DFT results

We ran r2SCAN+D3(BJ) on monoclinic TaNbO2Br4I2 (space group Cm) and found that its minimum first-shell coordination distance d_min of Br is 2.436 angstrom and its maximum distance from Br to its first-shell neighbors is 2.445 angstrom.

When monoclinic GaBr2I (space group C2/m) is calculated with HSE06+D3, the minimum first-shell coordination distance d_min of Br is 2.272 angstrom and the maximum distance from Br to its first-shell neighbors is 2.472 angstrom.

When monoclinic Al2S2ClBr (space group Cm) is calculated with HSE06+D3, the minimum first-shell coordination distance d_min of Br is 2.242 angstrom and the maximum distance from Br to its first-shell neighbors is 2.242 angstrom.

When monoclinic I2Br (space group C2) is calculated with r2SCAN+D3(BJ), the minimum first-shell coordination distance d_min of Br is 2.715 angstrom and the maximum distance from Br to its first-shell neighbors is 2.763 angstrom.